Computed values

When ordered PbS$_{0.5}$Se$_{0.5}$ (P4/mmm) (at 4 GPa) is calculated with SevenNet-0 (machine-learned potential), the volume is 26.6 Å³/atom.
We ran PBE+D3(BJ) on W$_{2}$MoS$_{5}$Se (Cm) and found that its lattice constant a is 12.33 Å, its lattice constant b is 3.178 Å, its lattice constant c is 9.545 Å, its density is 7.299 g/cm³, its mean distance to the nearest neighbour is 2.416 Å and its β of the conventional cell is 121.3 °.
We ran bond-order (force field) on CdZnTe2 (P3m1) (-0.75% biaxial strain in the (0001) plane) (remark: without LO-TO splitting) and found that its highest zone-center phonon frequency is 227 cm-1.
We ran HSE06@PBE on ZnCdGeSiO$_{6}$ (R3) (+2% uniaxial strain along [0001]) and found that its calculated band gap is 4.07 eV.
When Sn2Si5 (R3m) is calculated with PET-OMAD-S (machine-learned potential), the lowest optical phonon at the zone centre (negative if imaginary) is 29.63 cm⁻¹.
When β-PtAl (-1.5% biaxial strain in the (001) plane) is calculated with MEAM (force field), the energy relative to the unstrained cell is 4.486 meV/atom and the mean in-plane stress, positive in tension is -3.779 GPa.
When SrNbO$_{2}$Se (P4/mmm) is calculated with MACE-MPA-0 (machine-learned potential), the elastic constant C44 is 14.84 GPa and the Poisson's ratio (Hill average) is 0.319.
When MgCdCu4Si2Se8 (Pm) is calculated with DFT (PBEsol), the shortest distance from Cd to its first shell of neighbours is 2.620 Å and the longest distance from Cd to its first shell of neighbours is 2.663 Å.